We ran HISS on a C vacancy near the interface of SiO2 on 4H-SiC(11-20) (interface 2, 3.8 Å deep in SiC (4H polytype), site with Si coordination number 4) (remark: one site in one model; a metastable level in HSE06; a nearby site is lower; a lower state of another sort isn't counted; the same calculation in HSE06 missed its lab check) and found that its transition level above valence band of 4H-SiC (+2/+1) is 1.80 eV.